When the second transition state in the aqueous cleavage of the Si-O bond of Si(OH)3-OH by acid hydrolysis with H3O⁺ (4 further explicit waters, etchant at 1 mol/L, associative path; at this point: Si-O breaks and 2 H transfers) is calculated with B3LYP-D4/C-PCM, the silicon–oxygen separation along the bond to the leaving group is 2.007 Å and the magnitude of the imaginary vibrational frequency is 528 cm⁻¹.
We ran B3LYP-D4/C-PCM on the SiF$_{3}$-OSi(OSiH$_{3}$)$_{3}$ cluster model of SiO$_{2}$ at the second transition state of H$_{3}$PO$_{4}$-mediated Si–O bond hydrolysis in water (3 further explicit waters, etchant at 1 mol/L, associative path; at this point: H transfer) and found that its silicon–oxygen separation along the bond to the leaving group is 1.648 Å and its magnitude of the imaginary vibrational frequency is 312 cm⁻¹.
When the third transition state in the aqueous cleavage of the Si-O bond of SiF3-OSi(NH2)3 (a cluster model of silicon oxynitride) by H3PO4 (3 further explicit waters, etchant at 1 mol/L, associative path; at this point: 2 H transfers) is calculated with B3LYP-D4/C-PCM, the silicon–oxygen separation along the bond to the leaving group is 1.786 Å and the magnitude of the imaginary vibrational frequency is 374 cm⁻¹.
When the third intermediate in the aqueous cleavage of the Si-O bond of SiF2-O in the ring SiF2O(SiH2O) (a cluster model of strained SiO2) by H3PO4 (3 further explicit waters, etchant at 1 mol/L, associative path; at this point: adduct) is calculated with B3LYP-D4/C-PCM, the silicon–oxygen separation along the bond to the leaving group is 1.822 Å.
We ran B3LYP-D4/C-PCM on the second transition state in the aqueous cleavage of the Si-O bond of Si(OH)3-OSO2OH (a cluster model of SiO2 in sulfuric acid) by H2PO4⁻ (3 further explicit waters, etchant at 1 mol/L, associative path; at this point: Si-O breaks) and found that its silicon–oxygen separation along the bond to the leaving group is 2.145 Å and its magnitude of the imaginary vibrational frequency is 116 cm⁻¹.
When the product complex of the gas-phase ligand exchange Cu(dmap)2 + SiH(CH3)3 → CuH(dmap) + Si(CH3)3(OCH(CH2N(CH3)2)(CH3)) (doublet; dmap: 1-dimethylamino-2-propoxide) is calculated with ωB97X-D3(BJ), the d(Si–O) for the bond formed by the reaction is 1.66 Å and the Mayer bond order of the new Si–O bond made by the reaction is 1.05.
We ran B3LYP-D4/C-PCM on the first transition state in the aqueous cleavage of the Si-O bond of Si(OH)3-OPO(OH)2 (a cluster model of phosphosilicate glass) by OH⁻ with N(CH3)4⁺ (3 further explicit waters, etchant at 1 mol/L, its parts already together, associative path; at this point: Si-O forms and H transfer) and found that its silicon–oxygen separation along the bond to the leaving group is 1.706 Å, its magnitude of the imaginary vibrational frequency is 680 cm⁻¹, its interatomic distance r(Si-O) for the developing bond is 1.865 Å and its angle between the incoming and leaving groups at the reaction center is 90 deg.
We ran B3LYP-D4/C-PCM on the first transition state in the aqueous cleavage of the Si-O bond of SiF-O at a corner of the prism Si6O9, on the edge between its two triangles, whose other corners bear H (a cluster model of SiO2) by HF with H3O⁺ (3 further explicit waters, etchant at 1 mol/L, its parts already together, associative path; at this point: Si-F forms and H transfer) and found that its silicon–oxygen separation along the bond to the leaving group is 1.631 Å, its magnitude of the imaginary vibrational frequency is 174 cm⁻¹, its interatomic distance r(Si-F) for the developing bond is 2.245 Å and its angle between the incoming and leaving groups at the reaction center is 81 deg.